| formula | symmetry | system | theory | remark | result | measured |
|---|---|---|---|---|---|---|
| InTe | Fm-3m | - | DFT-r2SCAN | - | density of states within about 0.2 eV of the Fermi energy 0.469 states/eV per atom; average v_F 9.667 10⁵ m/s | - |
| α-Ti | P63/mmc | +1.6% biaxial strain in the (0001) plane | DFT-PBEsol | - | density of states within about 0.2 eV of the Fermi energy 1.072 states/eV per atom; strain energy E_s 4.406 meV/atom; direction-averaged in-plane stress σ_ip (positive for tension) 3.201 GPa | - |
| ScVBr6 | P-31m | - | rVV10 | - | density of states within about 0.2 eV of the Fermi energy 0.732 states/eV per atom; DOS spin polarization near E_F 100 %; maximum spin magnetic moment on a single atom 1.823 Bohr magnetons | - |
| NaMg4Sc | F-43m | +2.4% [111] uniaxial strain, lateral dimensions fixed | DFT-PBEsol | - | density of states within about 0.2 eV of the Fermi energy 0.883 states/eV per atom; strain energy E_s 3.201 meV/atom; uniaxial stress (+ tensile, − compressive) 1.705 GPa | - |
| FeNi | P4/mmm | on the lattice of FePd | DFT-PBEsol | - | density of states within about 0.2 eV of the Fermi energy 0.826 states/eV per atom; average v_F 4.078 10⁵ m/s; DOS spin polarization near E_F -58.45 %; maximum spin magnetic moment on a single atom 2.834 Bohr magnetons | unstrained Fe0.5Ni0.5 (alloy, Fm-3m): ordered moment = 2.6 μB (for Fe, neutron diffraction and magnetometry) |
| ordered VSe0.5S0.5 | Pmmn | biaxial ε_∥ = +0.8%, (010) plane | DFT-PBEsol | - | density of states within about 0.2 eV of the Fermi energy 0.871 states/eV per atom; strain energy E_s 1.161 meV/atom; direction-averaged in-plane stress σ_ip (positive for tension) 1.646 GPa | - |
| 1T-TiSe2 | - | biaxial ε_∥ = +2%, (0001) plane | rev-vdW-DF2 | doubtful: the average over energy may be far from the value at the Fermi level itself, and can even change the other way | density of states within about 0.2 eV of the Fermi energy 0.344 states/eV per atom | - |
| WTiO4 | P-6m2 | fixed WMoO4 cell | DFT-r2SCAN | doubtful | density of states within about 0.2 eV of the Fermi energy 0.139 states/eV per atom | - |
| WSiC2 | P63mc | +3% uniaxial strain along [11-20] | DFT-PBEsol | - | density of states within about 0.2 eV of the Fermi energy 0.347 states/eV per atom | - |
| Ca2MoFeSi2 | P-4m2 | pressure: 6 GPa | DFT-PBE | - | density of states within about 0.2 eV of the Fermi energy 0.616 states/eV per atom; DOS spin polarization near E_F 35.83 %; maximum spin magnetic moment on a single atom 2.250 Bohr magnetons | - |
| CoFe3 | P4/mmm | - | DFT-PBE | - | density of states within about 0.2 eV of the Fermi energy 0.563 states/eV per atom; average v_F 3.634 10⁵ m/s; DOS spin polarization near E_F -10.27 %; maximum spin magnetic moment on a single atom 2.605 Bohr magnetons | - |
| ordered In0.5Al0.5SbN2 | P3m1 | - | optB88-vdW | - | density of states within about 0.2 eV of the Fermi energy 0.438 states/eV per atom | - |
| HfMoP2 | Imm2 | - | DFT-PBEsol | - | density of states within about 0.2 eV of the Fermi energy 0.199 states/eV per atom; average v_F 2.999 10⁵ m/s | - |
| Ta4Si3Ge | Pmmm | - | DFT-PBEsol | - | density of states within about 0.2 eV of the Fermi energy 0.432 states/eV per atom | - |
| rhombohedral Sb | R-3m | at 2 GPa | DFT-PBE | doubtful | density of states within about 0.2 eV of the Fermi energy 0.097 states/eV per atom | - |
| orthorhombic PtSi | - | +1% [100] uniaxial strain | DFT-PBE | - | density of states within about 0.2 eV of the Fermi energy 0.235 states/eV per atom | - |